Computed values

With PBE, we obtain for type-B NiSi₂ on silicon doped at 2.5 × 10²⁰ cm⁻³ with indium occupying 1/3 of the sites in plane 2 an n-type barrier height φBn of 0.315 eV, a W_sep of 2.31 J m-2, a penetration of EF into the bands of the slab of 0.00 eV and a log10 of ρc for the p-type contact of -8.80 Ω cm². With r²SCAN, we obtain for the Sc-first Y₃Si₅/Si interface with 1/3 Sn in plane 1 and a doping concentration of 2.5 × 10²⁰ cm⁻³ an n-type barrier height φBn of 0.0444 eV, a penetration of EF into the bands of the slab of 0.00 eV and a log10 of ρc for the p-type contact of -7.96 Ω cm².